Calculated properties

Ti2In2N (R-3m), (10-11) surface, 10.8 Å film
functional: r2SCAN
surface energy γ: 1.69 J/m2